1. BaLiCl₃ [P4/mbm, tetragonal]: HSE06 V/N 23.9 Å³/atom